[DFT (PBEsol)] CaCoCu2O4 (P4/mmm): density = 5.191 g/cm³, mean distance to the nearest neighbour = 1.962 Å, lattice constant a = 5.405 Å, lattice constant c = 3.177 Å, mean distance from the Ca site to its 8 nearest neighbours = 2.515 Å
[hybrid DFT (HSE06)] orthorhombic MgCd₂Se₃ (#36), +2% biaxial strain parallel to (001): longest distance from Cd to its first shell of neighbours = 2.684 Å, strain normal to the (001) plane = -1.724 %